Calculated properties

| compound | space group | case | functional | mean atomic volume [Å^3/atom] |
|---|---|---|---|---|
| tetragonal CaIrSn | P4/nmm | external pressure of 6 GPa | HSE | 21.5 |